Crystal, Symmetry, Case, Method, Result
filled skutterudite LaOs4As12, -, "substitutional P on the As site (PAs), 1 in every 24 substituted", DFT-r2SCAN, unit cell dimension a 8.557 angstrom; avg. dopant–NN distance (4 neighbors) 2.452 angstrom; ΔV_atom/V_atom -0.651 %
NiHI, "P6_3/mmc, no. 194", -, DFT-PBE, unit cell dimension a 4.404 angstrom; lattice constant c 6.454 angstrom; density 5.717 g cm⁻³; nearest-neighbor distance averaged over all atoms 1.923 angstrom; shortest interatomic distance d_min 1.614 angstrom
calcium fluoride, "I4/mmm, no. 139", "substitutional Sc on the Ca site (ScCa), +1% (001) epitaxial strain, dopant fraction 1/8", DFT-PBE, unit cell dimension a 3.939 angstrom; lattice constant c 5.427 angstrom; avg. dopant–NN distance (8 neighbors) 2.346 angstrom; ΔV_atom/V_atom -1.082 %
FeNiHf2O6, R3, "Ga substituting for Hf (site 1 of 2), 25% Ga", DFT-PBEsol, unit cell dimension a 5.188 angstrom; lattice constant c 13.61 angstrom; avg. dopant–NN distance (6 neighbors) 2.032 angstrom; ΔV_atom/V_atom -5.499 %